{"formula": "NiFe2TiO6", "sg": "R3", "xc": "r2SCAN-L", "magnetization M [Bohr magnetons per atom]": 0.56}
{"formula": "Pt3ZrTeSe7", "sg": "P3m1", "case": "ε_[11-20] = +1.5%, uniaxial", "xc": "r2SCAN+D3(BJ)", "atomic volume [Å^3/atom]": 22.8}